Calculations on an Er-on-Si substitution in 3C-carborundum (charge -1) with r2SCAN yield an off-center displacement of Er of 0.01 angstrom.
With r2SCAN+rVV10, we obtain for the reaction [C6H6N]* + AlMe3 → Me* + [C6H6N]AlMe2* (AlMe3 = trimethylaluminium) at a full inhibitor layer of aniline (bound by aniline → C6H6N* + ½ H2; 1.9 per nm²) on bare Ru(0001) surface (1.57 nm² cell) (remark: not checked against measurements) a reaction energy before product desorption, relative to the separated reactants of -1.34 eV.
Calculations on Cl migration by the interstitial mechanism in NiSi (Pnma) (at rest Cl takes a site of Si and pushes that atom out, in the slowest direction, along [100]) with r2SCAN + harmonic transition-state theory (remark: not checked against measurements; the small cell strains the interstitial, raising its energy; the small cell strains the saddle, raising its energy; one saddle of the network is mostly a move of host atoms, with an assumed prefactor; an unconverged hop may be higher; a lower path may have been missed; most of the impurity would be trapped at vacancies, so a measured diffusivity would be lower; reaching this path from the most stable site may cost more) yield a log10 of the diffusion coefficient in m²/s at 100 °C of -29.3, a log10 of the diffusion coefficient in m²/s at 400 °C of -19.3, a log10 of the diffusion coefficient in m²/s at 800 °C of -14.7, a diffusion activation energy Q (from the slope of the Arrhenius plot at 400 °C) of 1.65 eV and a log10 of the diffusion pre-exponential factor D0 (m²/s) at 400 °C of -7.0.
Calculations on MoCl5 adsorbed on a full inhibitor layer of hexanethiol (bound by HexSH + OH* → C6H13S* + H2O; 4.5 per nm²) on amorphous Al₂O₃ film surface with an areal OH density of 7.2/nm² (1.11 nm² cell) with optB88-vdW//r2SCAN+rVV10 (remark: not checked against measurements; one patch of a glass that a learned potential made; the adsorbed precursor has a lower state, perhaps behind a barrier; the slab has a lower form) yield an adsorption energy for molecular (undissociated) adsorption, negative if favourable of -0.72 eV.
With rev-vdW-DF2, we obtain for atomic C on the Al-terminated θ-CuAl2(001) surface (1.4 C atoms/nm², most stable site) a wavenumber ν̃ of the lowest of three localised carbon vibrations in a static lattice of 460 cm^-1, a median of the three carbon vibration frequencies in the rigid-lattice approximation of 502 cm^-1 and a highest of three vibrational eigenfrequencies with only the C atom free to move of 508 cm^-1.
Calculations on MoOCl* → MoO* + Cl* on Mo(321) with r2SCAN+rVV10//rev-vdW-DF2 (remark: this method puts whole depositions too far uphill) yield a ΔE of reaction with adsorbates at infinite separation of -0.52 eV.
With ωB97X-D3(BJ), we obtain for gaseous PH2(OSiMe3)⁻ (doublet, anion of: (trimethylsiloxy)phosphine) (remark: the ion is at best metastable) a P Hirshfeld charge of -0.17 e, a Hirshfeld charge per terminal H on the central P atom of -0.04 e, a Hirshfeld charge on the trimethylsiloxo ligand of -0.74 e, a Hirshfeld Nα − Nβ for the P atom of 0.72, a Hirshfeld spin population of each monatomic H ligand on the central P of 0.03 and a Hirshfeld spin population on the trimethylsiloxo ligand of 0.22.
Calculations on NF₃/α-quartz SiO₂(0001) (bare, Si–O–Si-terminated) (coverage 0.70 per nm², intact) with HSE06-D3//r2SCAN+rVV10 (remark: not checked against measurements) yield an adsorption energy (negative if bound) of -0.12 eV.
Calculations on the cleavage of the Si-Cl bond in SiCl₃-Cl by aqueous F⁻ (3 further explicit waters, etchant at 1 mol/L, associative path) with LC-ωPBE-D3(BJ)/SMD//B3LYP-D4 (remark: this method missed its lab check) yield a complexation free energy at 25 °C (reactant complex minus separated reactants) of 38.7 kJ/mol, a Gibbs energy of the addition intermediate at 25 °C measured from the isolated reactants of -24.2 kJ/mol, a ΔG(isolated reactants → transition state 2) for cleavage of the Si–Cl bond at 25 °C of -6.8 kJ/mol and a Gibbs free energy of the product complex relative to the separated reactants at 25 °C of -55.1 kJ/mol.
Calculations on the aqueous cleavage of the Al-O bond of Al(OH)2(H2O)-OSi(OH)3 (a cluster model of a silicate of Al) by two HF (3 further explicit waters, etchant at 1 mol/L, its parts already together, a path on which the metal first binds the new group) with r2SCAN-D4/SMD//B3LYP-D4 (remark: this method missed its lab check; includes the metal's uptake of water; the metal may hold too few waters; forms with a further bridge, which can be much lower, were left out) yield an IM3 free energy (ΔG) measured from the separate reactants at 25 °C with a new group other than water attached to the metal before bond cleavage of -71.2 kJ/mol, a ΔG(isolated reactants → Al–O cleavage TS4) at 25 °C of -60.8 kJ/mol and a Gibbs free energy of the product complex relative to the separated reactants at 25 °C of -81.7 kJ/mol.
Calculations on an O atom (bonded to 1 In and 2 Zn; 3.99 Å from the defect) at interstitial H (charge +1; as a hydroxyl; nearest metals Ga at 2.4 Å, Zn at 2.7 Å, Zn at 2.9 Å, Zn at 2.9 Å and Ga at 3.1 Å) in a-InGaZnO₄ (low density, 5.24 g/cc) with HSE06 on r2SCAN geometries (remark: such values missed their lab check; a learned potential made the glass; the sign means little, as η is near 1) yield a ¹⁷O quadrupolar coupling constant C_Q of 5.26 MHz.
With RPBE, we obtain for elemental tantalum (Ta) (Im3̄m) (in shear on (110) along [1-11], other stresses relaxed) a Cauchy shear stress at 17.5% shear strain of 6.26 GPa, a Cauchy shear stress at 21% shear strain of 7.02 GPa, a Cauchy shear stress at 22% shear strain of 7.06 GPa, a Cauchy shear stress at 22.8% shear strain of 7.04 GPa, a Cauchy shear stress at 23.6% shear strain of 6.93 GPa and a Cauchy shear stress at 24.5% shear strain of 6.68 GPa.